Computed values

Compound; Case; Theory; Remark; Energy to desorb the etch product [eV]
FeF3(01-12) at its fivefold site; reaction Fe(acac)3* → Fe vacancy + Fe(acac)3(g) at a top Fe atom (originally bonded to 5 F), 1.33 nm² cell; HSE06-D3(BJ)//r²SCAN+rVV10; "not checked against measurements; a state may be metastable; another spin state is close in energy; crowded by its periodic images"; 2.09
fluorinated anatase TiO₂(101) at an F density of 10.3 per nm²; reaction Ti(HCOO)4* → Ti vacancy + Ti(HCOO)4(g) at a top Ti atom (originally bonded to 4 O and 2 F), in-plane supercell area: 1.16 nm2; ωB97M-V//r²SCAN+rVV10; not checked against measurements; 3.79
NiCl2(10-14) with one added NiCl2 unit; reaction Ni(OCH3)2* → Ni(OCH3)2(g) at the added Ni atom (originally bonded to 4 Cl), 1.44 nm² cell; rev-vdW-DF2//r²SCAN+rVV10; "not checked against measurements; its electronic state is in doubt"; 1.66
amorphous ZrF₄ (a-ZrF₄); reaction Zr(NMe2)* + 3 F* → Zr vacancy + ZrF3(NMe2)(g) at a top Zr atom (originally bonded to 6 F), in-plane supercell area: 1.39 nm2; RPBE//r²SCAN+rVV10; "not checked against measurements; one site of one small amorphous model"; 1.54
α-AlF₃(011̄2) (CN = 5 site); reaction Al(PEt3)* + 3 F* → Al vacancy + AlF3(PEt3)(g) at a top Al atom (originally bonded to 5 F), in-plane supercell area: 1.92 nm2; r²SCAN+rVV10; not checked against measurements; 5.98
fluorinated α-Al2O3(0001), with 10.2 F per nm²; reaction Al(OH)2* + F* → Al vacancy + AlF(OH)2(g) at a top Al atom (originally bonded to 3 F and 3 O), in a rebuilt form of the surface, 1.37 nm² cell; HSE06-D3(BJ)//r²SCAN+rVV10; "not checked against measurements; the surface has many rebuilt forms, and lower ones may exist"; 5.65
HfF₄(100) slab; reaction Hf(CH3CN)2* + 4 F* → Hf vacancy + HfF4(CH3CN)2(g) at a top Hf atom (originally bonded to 6 F), in-plane supercell area: 1.52 nm2; RPBE//r²SCAN+rVV10; "not checked against measurements; a state may be metastable"; 0.84
CoCl₂(101̄4) surface with one added formula unit of CoCl₂; reaction CoBr* + Cl* → CoClBr(g) at the added Co atom (originally bonded to 4 Cl), in-plane supercell area: 1.49 nm2; HSE06-D3(BJ)//r²SCAN+rVV10; not checked against measurements; 1.45
fluorinated monoclinic HfO2(-111), with 18.3 F per nm²; "reaction Hf(TMEDA)* + 4 F* → Hf vacancy + HfF4(TMEDA)(g) (TMEDA = tetramethylethylenediamine) at a top Hf atom (originally bonded to 6 F; already out on the surface, 6.3 Å from its lattice site), in a rebuilt form of the surface, 1.31 nm² cell"; RPBE//r²SCAN+rVV10; "not checked against measurements; the surface has many rebuilt forms, and lower ones may exist; the surface is metastable, as it has a lower form"; 0.25
LaCl3(10-10); reaction La(NH2)* + 2 Cl* → La vacancy + LaCl2(NH2)(g) at a top La atom (originally bonded to 8 Cl), 1.96 nm² cell; HSE06-D3(BJ)//r²SCAN+rVV10; not checked against measurements; 5.19
beta-PbF₂ (111); reaction Pb(HCOO)* + F* → Pb vacancy + PbF(HCOO)(g) at a top Pb atom (originally bonded to 7 F), in-plane supercell area: 1.35 nm2; r²SCAN+rVV10; "not checked against measurements; may include a rearrangement of the surface; the vacancy's form may be peculiar to r2SCAN+rVV10"; 2.63
sixfold-coordinated site on GaF₃(011̄2); reaction Ga(acac)2* + F* → Ga vacancy + GaF(acac)2(g) at a top Ga atom (originally bonded to 6 F), in-plane supercell area: 2.01 nm2; RPBE//r²SCAN+rVV10; "not checked against measurements; a state may be metastable"; 0.43